{"formula": "Se2F", "sg": "C2/m", "xc": "B1WC", "computed energy band gap [eV]": 0.8}
{"formula": "Ga3In3PSb5", "sg": "Pm, #6", "case": "uniaxial strain ∥ [001]: +1.6%", "xc": "DFT-r2SCAN", "unit-cell parameter a [angstrom]": 7.615, "unit cell dimension b [angstrom]": 4.393, "c-axis lattice parameter [angstrom]": 10.99, "ρ_calc [g/cm³]": 5.391, "average nearest-neighbour interatomic distance [angstrom]": 2.637, "smallest first-neighbour distance of gallium [angstrom]": 2.623}